Simulation summary

With TASK, we obtain for orthorhombic MgSiN<sub>2</sub> (Pna2<sub>1</sub>) a harmonic mean of the directional hole effective masses of 1.403 m0.
Calculations on TbPtC2 (Amm2) (+1% uniaxial strain along [100]) with DFT-HSE06 yield a magnetic moment of 1.54 μB/atom.
With HSE06+D3, we obtain for C1 S2 (P4<sub>2</sub>/mnm) (P = 3 GPa) a computed electronic band gap of 3.12 eV.
Calculations on RuO4 (I-42m) with MS-B86bl yield a computed electronic band gap of 2.79 eV.
With DFT (LDA), we obtain for Nb1 O6 Rb2 Ta1 (Imm2) (under +3.38% shear between [010] and [100]) a computed minimum vertical band gap of 2.391 eV.
With HSEsol, we obtain for Cu4 P3 Sr1 (P4/mmm) a computed electronic band gap of 0.00 eV.
With MS0, we obtain for Ga2 Ge1 Pt1 Sr1 (I4mm) (P = 10 GPa) a DOS near E<sub>F</sub> (about ±0.2 eV) of 0.344 states/eV per atom.
Calculations on ScBr2I (C2/m) with vdW-DF yield a formation energy of -2.00 eV/atom.
With DFT-HSE06, we obtain for Co1 Cu1 Fe3 Pd1 (P3m1) a DOS near E<sub>F</sub> (about ±0.2 eV) of 0.409 states/eV per atom, a spin polarization near E<sub>F</sub> of -46.16 % and a maximum local spin moment of 3.215 μB.
Calculations on O6 Pb1 Sr1 V1 Zr1 (F-43m) (lattice parameters set to SrCaZrVO<sub>6</sub> values) with DFT (LDA) yield a DOS near E<sub>F</sub> (about ±0.2 eV) of 0.366 states/eV per atom, a spin polarization near E<sub>F</sub> of 44.96 % and a maximum local spin moment of 0.592 μB.
With SevenNet-l3i5 (machine-learned potential), we obtain for K6Fe2O5 (Cm) (+1.6% uniaxial strain along [001]) a mean atomic volume of 21.3 Å3/atom.
With DFT-HSE06, we obtain for C15 ScIr<sub>2</sub> (lattice parameters set to UIr<sub>2</sub> values) a DOS near E<sub>F</sub> (about ±0.2 eV) of 0.484 states/eV per atom.